Computed values

1. O at the Cu(111)/C-terminated 3C-SiC(1̄1̄1̄) coincidence interface, one impurity atom per 0.72 nm², near-coincidence match of 13:9 surface cells, in-plane rotation 13.9°, misfit accommodated by straining SiC -1.4% and -1.4%: r²SCAN (remark: not checked against measurements; an idealized interface, with no sites tried inside the SiC) ΔE_seg for the lowest-energy segregation site, bulk Cu interstitial reference (negative = attractive) -1.03 eV
2. TiCl₄* + SiH₃* -> TiCl₃* + SiH₃Cl* on Si-terminated C54-TiSi₂ (111): RPBE//rev-vdW-DF2 (remark: further bonds break past the saddle) activation barrier from reactants adsorbed at infinite separation 0.30 eV
3. Sc-doped rutile TiO₂ with 2 Sc replacing Ti and 1 O vacancy per 8 formula units, most stable configuration found, (001)-oriented film, 0% in-plane biaxial strain, Imm2 symmetry, axes of the ideal rutile cell (a ≤ b): LDA (remark: the same calculation in r2SCAN+rVV10 missed its lab check; r2SCAN+rVV10 missed a lab check of how strain shifts anatase's soft mode; undoped rutile TiO2 comes out much too soft) soft-mode frequency ωs in the a direction 225 cm⁻¹, wavenumber of the soft transverse optical phonon polarised along b 225 cm⁻¹, c-axis soft-mode frequency 275 cm⁻¹, soft-mode fraction of the ionic dielectric tensor component ε_ion,aa 0.39, b-axis soft-mode contribution normalized to the b-axis ionic dielectric constant 0.39, fraction of the c-axis ionic permittivity due to the soft mode 0.50
4. SiOCH, modeled as methylated amorphous SiO₂ with 2.8 Si-CH₃ and 1.4 OH per nm², reaction OH* + Si(OH)(OtBu)3 → C12H27O4Si* + H2O (Si(OH)(OtBu)3 = tris(tert-butoxy)(hydroxy)silane), surface cell area 1.45 nm²: ωB97M-V//r²SCAN+rVV10 (remark: not checked against measurements; one patch of a glass that a learned potential made; the slab may have a lower form) reaction energy before product desorption, relative to the separated reactants -1.03 eV, overall reaction energy, separated reactants to separated products -0.71 eV, overall reaction energy, separated reactants to separated products (annealed surface) -0.82 eV, ΔE_des (gaseous product) 0.33 eV
5. aqueous cleavage of the Si-O bond of Si(C3H7)(OH)2-OSiH3 (a cluster model of a low-k film or a silane's monolayer) by HF, explicit solvation by 3 further H2O, 1 mol dm⁻³ etchant, by an associative mechanism: r²SCAN-D4/SMD//B3LYP-D4 (remark: this method missed its lab check) maximum Gibbs energy rise from the reactants or any minimum to a later transition state at 25 °C 59.5 kJ mol⁻¹, base-10 logarithm of the per-bond Eyring rate in s⁻¹ at 25 °C and an etchant concentration of 1 mol L⁻¹ 2.4
6. gas-phase dissociative electron attachment e⁻ + TaCl3(OiPr) → TaCl2(OiPr)⁻ + Cl: B2GP-PLYP-D3(BJ)//ωB97X-D3(BJ) (remark: not checked against measurements) 0 K thermochemical threshold energy 3.58 eV
7. Ru (P6₃/mmc), substitutional Co solute on the Ru site at a coherent (101̄2) twin boundary: r²SCAN (remark: not checked against measurements) segregation energy E_seg at the fault-plane site with the smaller atomic volume, negative if segregation is favourable -0.498 eV
8. Si (Fd-3m), cleavage on the (311) plane, cut between atomic planes 0.41 Å apart: PBEsol on rescaled r²SCAN geometries (remark: not checked against measurements; may be of another magnetic state) Griffith work of fracture after relaxation in a 1×1 in-plane cell (both fracture surfaces together) 3.18 J m⁻², unrelaxed work of separation (both surfaces combined) 4.39 J m⁻², peak cohesive stress in unrelaxed cleavage, approximated by the stress at r2SCAN's peak-stress opening 27.6 GPa
9. bis(1-dimethylamino-2-methyl-2-propoxo)tin adsorbed on hydroxylated α-Al2O3(0001), with 15.3 bridging OH per nm², molecularly adsorbed at 0.73 per nm²: r²SCAN+rVV10 (remark: not checked against measurements; partly dissociated, with a bond stretched by over 18%) adsorption energy, defined as E(adsorbate/surface) − E(surface) − E(free adsorbate) -1.41 eV
10. β-Si3N4(0001) with 6.0 NH2 and 6.0 NH per nm², band of the N-H stretch of hydrogen-bonded NH bonded to two Si (mixed with the antisymmetric C-H stretch of CH2 bonded to C and Si; the lower in wavenumber of 2 such; 2 modes per cell) at the reacting site after the step N-H* + Si(nPr)Cl3 → N-Si(nPr)Cl2* + HCl, 1.5 nm² cell: PBEsol (remark: not checked against measurements; the product may have lower forms) IIR per cell (E ⊥ surface) 140 km/mol
11. H-covered (0001) surface of AlN, reaction SiH4(g) + H* → SiH3* + H2(g) (exchange with a surface group; the molecule's H atom bonds to the surface group's H atom, and the rest of the molecule stays on the surface) at a surface Al atom, 3/4 ML H, 1.00 nm² supercell: ωB97M-V//r²SCAN+rVV10 (remark: not checked against measurements) energy barrier measured from the adsorbed state 1.48 eV, saddle-point energy relative to the separated reactants 0.52 eV, backward barrier from the adsorbed products 1.29 eV
12. gaseous LiCp, name: (cyclopentadienyl)lithium: CCSD(T)//ωB97X-D3(BJ) (remark: not checked against measurements) vertical ionization energy 8.07 eV, first adiabatic ionization energy 7.61 eV